{"compound": "C40 tantalum disilicide (0001) surface", "system": "film 6.5 angstroms in thickness", "method": "DFT (LDA)", "average nearest-neighbor distance ⟨dNN⟩ [angstrom]": 2.573, "film thickness (nucleus to nucleus) [angstrom]": 4.488, "shortest nearest-neighbor distance [angstrom]": 2.522}
{"compound": "In2GaSe3", "system": "2D sheet", "method": "SCAN", "remark": "doubtful", "VBM depth below vacuum [eV]": 6.09}